Computed values

crystal, space group, case, functional, remark, segregation energy per He atom from the bulk to the relaxed fracture surface (negative for an embrittler) [eV], relative change in relaxed cleavage energy compared with the pristine crystal [%], relaxed work of separation W_sep (both surfaces combined) [J/m²]
cubic Rh, No. 225, "decohesion at a (111) layer of interstitial helium atoms, 1 He per 4 primitive in-plane unit cells (planar density 4.0 × 10¹⁴ cm⁻²), electrically neutral cell, fracture plane between layers initially 2.19 Å apart", r2SCAN+rVV10 on r2SCAN geometries, not checked against measurements; r2SCAN probably overstates the clean faces' magnetism, -5.13, -61.7, 2.04